## bare α-Al2O3(0001), S atom (bonded to H and C, and to Al of the surface) of intact adsorbed MeSH, coverage 0.73 per nm²
HSE06 ΔSCF on r²SCAN+rVV10 geometries results
remark: its lab check passed, but had no case like this
S 2p3/2 core-level binding energy (CLBE, from the surface's pre-adsorption vacuum level, aligned to one measured peak): 170.20 eV

## gaseous sulfur hexafluoride (SF6), S atom (bonded to 6 F), gas phase, single molecule
r²SCAN ΔSCF on r²SCAN+rVV10 geometries results
S 2p3/2 core-electron binding energy (CEBE) relative to vacuum after calibration to a single measured line: 180.09 eV
S 2p3/2 CLS relative to S coordinated to 2 H in an isolated H2S molecule: 9.89 eV
S 2p3/2 BE shift, initial-state part (reference: S bonded to 2 H in gas-phase H2S): 10.07 eV
final-state term of ΔBE(S 2p3/2) vs. gas-phase H2S (reference S bonded to 2 H): -0.18 eV

## structural model 3 of SiO2 on (001)-oriented Si, added S atom (bonded to 2 Si at 2.12 Å with an angle of 114°; 1.9 Å into the Si from the interface) at a regular Si-Si bond with added S (charge 0; 1.5 Å into the Si from the interface) in a stack
PBEsol ΔSCF on HSE06 geometries results
remark: atoms' shifts narrowly missed their lab check; one small model of the interface
binding energy of the sulfur 2p3/2 core level with respect to the top of the silicon valence band, calibrated on one measured line: 161.85 eV

## Ru(0001), with a quarter layer of O in hcp hollows (2×2), S atom (bonded to H and C, and to Ru of the surface; donating an H bond to O) of intact adsorbed BuSH, coverage 0.99 per nm²
RPBE ΔSCF on r²SCAN+rVV10 geometries results
remark: its lab check passed, but had no case like this
S 2p3/2 binding energy (referenced to the Fermi level, calibrated to one measured line): 163.34 eV

## zinc-blende ZnS(110), with one H2S for each top Zn, a third of them split into SH and H, surface S atom (bonded to H and Zn, and to Si of the adsorbate; 0.1 Å below the adsorbate-free surface's top heavy atom) beside the adsorbed product of the step S-H* + SiMe3(NMe2) → S-SiMe3* + HNMe2, θ = 0.82 nm⁻²
r²SCAN ΔSCF on r²SCAN+rVV10 geometries results
remark: its lab check passed, but had no case like this; the surface is metastable, as it has a lower form; the product may have lower forms
S 2p3/2 core-level binding energy (CLBE, from the surface's pre-adsorption vacuum level, aligned to one measured peak): 168.02 eV
EB(S 2p3/2) − EB(substrate S 2p3/2): 1.65 eV
initial-state contribution to the S 2p3/2 core-level shift relative to the substrate peak: 0.86 eV
final-state contribution to the S 2p3/2 core-level shift relative to the substrate peak: 0.79 eV

## p(2×2) asymmetric-dimer phase of clean Si0.5Ge0.5(100), S atom (in SH; bonded to H, and to Si of the surface) of reacted H2S (split into SH (on Si) and H (on Ge)), θ = 0.82 nm⁻²
PBEsol ΔSCF on r²SCAN+rVV10 geometries results
remark: its lab check passed, but had no case like this; one random arrangement of the alloy; other products may be lower
S 2p3/2 core-level binding energy (CLBE, from the surface's pre-adsorption vacuum level, aligned to one measured peak): 167.15 eV

## pristine TiN (100) facet, S atom (bonded to 2 H, and to Ti of the surface) of intact adsorbed H2S, θ = 0.86 nm⁻²
RPBE ΔSCF on r²SCAN+rVV10 geometries results
remark: its lab check passed, but had no case like this
S 2p3/2 binding energy (referenced to the Fermi level, calibrated to one measured line): 164.52 eV

## bare CoSi2(111), ending in a Si-Co-Si trilayer, S atom (bonded to H and C, and to Co of the surface) of intact adsorbed BuSH, coverage 0.91 per nm²
PBEsol ΔSCF on r²SCAN+rVV10 geometries results
remark: its lab check passed, but had no case like this
S 2p3/2 binding energy (referenced to the Fermi level, calibrated to one measured line): 163.54 eV